DFT results

HSE06 on r2SCAN geometries predicts that a Ga atom (neighbours O at 1.84, 1.85, 1.89 and 2.03 Å; nearest metal Ga at 2.73 Å; 1.61 Å from the defect) at an O vacancy (charge +1; the missing O was bonded to 1 In, 1 Ga and 1 Zn; nearest metals Ga at 1.6 Å, Zn at 1.8 Å, In at 2.0 Å, Zn at 3.4 Å and In at 3.4 Å) in amorphous InGaZnO₄ quenched at 3 K/ps (remark: a learned potential made the glass; this form is never the stable one in HSE06) has a s-channel spin population in the atom's projector augmented-wave sphere of 0.032 electrons, an atomic p spin population (PAW sphere) of 0.030 electrons and a d component of the site-projected spin magnetisation (PAW sphere) of 0.009 electrons.
LAK on r2SCAN geometries gives an O atom (neighbours Ga at 1.82 Å (which has 3 O), Ga at 2.01 Å (5 O), In at 2.28 Å (6 O), Zn at 2.28 Å (4 O); 5.49 Å from the defect) at an O vacancy (charge +1; the missing O was bonded to 1 Ga and 3 Zn; nearest metals Zn at 2.1 Å, Zn at 2.2 Å, Zn at 2.5 Å, Ga at 2.5 Å and Ga at 3.1 Å) in amorphous In-Ga-Zn oxide (In:Ga:Zn = 1:3:6) (remark: a learned potential made the glass; this form is never the stable one in HSE06) a s-channel spin population in the atom's projector augmented-wave sphere of 0.003 electrons and an atomic p spin population (PAW sphere) of 0.062 electrons.
DFT-r2SCAN predicts that an In atom (neighbours O at 2.09, 2.12, 2.15, 2.16 and 2.16 Å; nearest metal In at 3.17 Å; 5.38 Å from the defect) at an O vacancy (charge +1; the missing O was bonded to 1 In, 2 Ga and 1 Zn; nearest metals In at 1.8 Å, Ga at 2.1 Å, Zn at 2.1 Å, Ga at 2.2 Å and In at 3.8 Å) in a-In–Ga–Zn–O with cation ratio In:Ga:Zn = 3:1:2 (remark: a learned potential made the glass; it may ionize in a larger cell; this form is never the stable one in HSE06) has a s-channel spin population in the atom's projector augmented-wave sphere of 0.004 electrons, an atomic p spin population (PAW sphere) of 0.001 electrons and a d component of the site-projected spin magnetisation (PAW sphere) of 0.000 electrons.
HSE06 on r2SCAN geometries gives an O atom (neighbours Ga at 1.82 Å (which has 4 O), Ga at 1.90 Å (3 O), In at 2.14 Å (4 O); 2.92 Å from the defect) at an O vacancy (charge +1; the missing O was bonded to 3 Ga; nearest metals Ga at 1.9 Å, Ga at 2.1 Å, Ga at 2.3 Å, Ga at 3.3 Å and In at 3.4 Å) in In-Ga-O in the amorphous phase (In:Ga at. ratio 1:1) (remark: a learned potential made the glass; the structure isn't a minimum in HSE06; it may ionize in a larger cell; this form is never the stable one in HSE06) a s-channel spin population in the atom's projector augmented-wave sphere of 0.008 electrons and an atomic p spin population (PAW sphere) of 0.037 electrons.
LAK on r2SCAN geometries gives a Ga atom (neighbours O at 1.87, 1.90, 1.91, 2.01 and 2.02 Å; nearest metal Ga at 2.87 Å; 5.08 Å from the defect) at an O vacancy (charge +1; the missing O was bonded to 1 In, 2 Ga and 1 Zn; nearest metals Ga at 1.8 Å, Zn at 2.3 Å, Ga at 2.4 Å, In at 2.5 Å and Ga at 3.6 Å) in a-In–Ga–Zn–O with cation ratio In:Ga:Zn = 1:2:1 (remark: a learned potential made the glass; this form is never the stable one in HSE06) a s-channel spin population in the atom's projector augmented-wave sphere of 0.003 electrons, an atomic p spin population (PAW sphere) of 0.002 electrons and a d component of the site-projected spin magnetisation (PAW sphere) of 0.001 electrons.
DFT-r2SCAN predicts that an O atom (neighbours Zn at 1.96 Å (which has 4 O), Zn at 2.01 Å (4 O), In at 2.09 Å (4 O), In at 2.35 Å (5 O); 2.66 Å from the defect) at an O vacancy (charge +1; the missing O was bonded to 2 In and 2 Zn; nearest metals In at 2.0 Å, Zn at 2.1 Å, In at 2.2 Å, Zn at 2.9 Å and Zn at 3.5 Å) in In-Zn-O in the amorphous phase (In:Zn at. ratio 1:2) (remark: a learned potential made the glass; it may ionize in a larger cell; this form is never the stable one in HSE06) has a s-channel spin population in the atom's projector augmented-wave sphere of 0.006 electrons and an atomic p spin population (PAW sphere) of 0.034 electrons.
LAK on r2SCAN geometries gives an O atom (neighbours Zn at 2.11 Å (which has 4 O), In at 2.14 Å (5 O), In at 2.15 Å (4 O), In at 2.17 Å (6 O); 2.61 Å from the defect) at an O vacancy (charge +1; the missing O was bonded to 1 In and 3 Zn; nearest metals Zn at 1.8 Å, In at 2.0 Å, Zn at 2.5 Å, Zn at 2.8 Å and Zn at 3.7 Å) in a-In–Ga–Zn–O with cation ratio In:Ga:Zn = 5:1:6 (remark: a learned potential made the glass; it may ionize in a larger cell; this form is never the stable one in HSE06) a s-channel spin population in the atom's projector augmented-wave sphere of 0.008 electrons and an atomic p spin population (PAW sphere) of 0.070 electrons.
HSE06 on r2SCAN geometries predicts that an H atom (neighbours In at 1.80 Å (which has 4 O), Zn at 1.92 Å (4 O); nearest O at 2.66 and 2.70 Å) at an O vacancy holding one H (charge 0; as H on metal; the missing O was bonded to 1 In, 1 Ga and 1 Zn; nearest metals In at 1.9 Å, Zn at 2.1 Å, Ga at 2.3 Å, In at 3.3 Å and In at 3.4 Å) in amorphous In-Ga-Zn oxide (In:Ga:Zn = 2:3:1) (remark: a learned potential made the glass; it may ionize in a larger cell; this form is never the stable one in HSE06) has a s-channel spin population in the atom's projector augmented-wave sphere of 0.048 electrons.